Simulation summary

[r2SCAN] InP in F-43m, in biaxial tension in (100), equal strains in the plane, free along its normal: average biaxial true stress at 12% equibiaxial strain = 7.85 GPa, average biaxial true stress at 14% equibiaxial strain = 8.77 GPa, average biaxial true stress at 16% equibiaxial strain = 9.67 GPa, average biaxial true stress at 18% equibiaxial strain = 10.4 GPa, average biaxial true stress at 20% equibiaxial strain = 11.0 GPa, average biaxial true stress at 22% equibiaxial strain = 11.3 GPa